Simulation summary

- zincblende gallium arsenide, antisite gallium on the arsenic sublattice adjacent to the hydrogen interstitial, charge -1, atom: As with 4 Ga at 2.42 to 2.45 Å, 3.9 Å from the defect: r2SCAN ΔSCF (remark: such values missed their lab check; one k-point can split like atoms by about 0.3 eV) As 3d core-level shift relative to the perfect crystal -0.37 eV, initial-state As 3d binding-energy shift with respect to the pristine crystal -0.36 eV, final-state contribution to the As 3d core-level shift relative to the perfect crystal -0.01 eV
- Al2O3 on the As-terminated (001) face of In0.5Ga0.5As, As atom (bonded to 1 Ga at 2.48 Å, 1 In at 2.69 Å and 1 Al at 2.73 Å; 2.3 Å from the defect's centre; 0.8 Å into the In0.5Ga0.5As from the interface) at an As dangling bond (backed by one Al, one Ga and one In) with added OH (charge -1; spin moment 1 μB; 0.1 Å into the In0.5Ga0.5As from the interface) in a stack: HSE06 ΔSCF (remark: atoms' shifts narrowly missed their lab check; one small model of the interface; the alloy is an ordered stand-in; the mean of any spin-split line; the passivant doesn't stay bonded at the defect; the defect has rebonded away from its first site) ΔEB(As 3d) with respect to the mean EB inside the In0.5Ga0.5As without the defect -0.36 eV